Simulation summary

## Ge, interstitial hydrogen atom next to a gallium substitutional, at the measured lattice, charge 0, Cs but nearly C3v symmetry
DFT (PBEsol) results
H-Ge bond distance at the defect in the 64-site cell with one k-point: 1.609 Å